* monoclinic NbTaLu6O14 (C2/m): PBE mean interatomic distance between niobium and its 6 nearest neighbouring atoms 1.969 angstrom, mean interatomic distance between tantalum and its 6 nearest neighbouring atoms 1.974 angstrom